Computed values

hydroxyl-covered wurtzite-type ZnO(0001) bearing 5.6 bridge-bonded OH groups per square nanometer, surface Zn atom (bonded to 3 O, and to N of the adsorbate; 0.7 Å below the adsorbate-free surface's top heavy atom) beside the adsorbed product of the step O-H* + Zr(NMe2)4 → O-Zr(NMe2)3* + HNMe2, areal coverage of 0.92 per square nanometer
functional: r²SCAN ΔSCF on r²SCAN+rVV10 geometries
remark: its lab check passed, but had no case like this; the slab has an unscreened polarization field; the slab's own field lowers the top's lines by roughly 0.2 eV against the substrate's; its calibration, in a metal, may not carry over; the product may have lower forms
core-level Zn 2p3/2 binding energy (from the vacuum level of the adsorbate-free surface, calibrated to one measured line): 1024.07 eV

bare, unpassivated amorphous InGaZnO4, surface Zn atom (bonded to 3 O, and to N of the adsorbate; 1.5 Å below the adsorbate-free surface's top heavy atom) beside intact adsorbed Zr(NMe2)4, areal coverage of 0.86 per square nanometer
functional: PBEsol ΔSCF on r²SCAN+rVV10 geometries
remark: its lab check passed, but had no case like this; one small patch, and a learned potential made the glass; partly dissociated, with a bond stretched by over 18%; its calibration, in a metal, may not carry over
core-level Zn 2p3/2 binding energy (from the vacuum level of the adsorbate-free surface, calibrated to one measured line): 1027.28 eV